DFT results

orthorhombic germanium selenide (GeSe) (space group Imm2); rev-vdW-DF2; net spin moment 0.00 μB/atom
orthorhombic KPbBiF$_6$ (space group Cmcm); r2SCANh; theoretical smallest direct gap 5.48 eV; density 6.34 g cm⁻³
orthorhombic ThTeS (space group Pnma); r2SCAN+rVV10; density 8.25 g cm⁻³; formation energy ΔE$_{cp}$ relative to the most competing phases -98 meV atom⁻¹; cohesive energy E$_c$ 5.95 eV/atom
(211)-oriented Cr3Si-type Ti$_3$Pt surface; r2SCAN+rVV10; work function 3.78 eV